Computed values

When gaseous FeS2⁺ (quartet, rearranged, cation of: iron disulfide) is calculated with ωB97X-D3(BJ), the shortest iron–sulfur distance is 2.242 Å and the S–Fe–S angle is 52 degrees.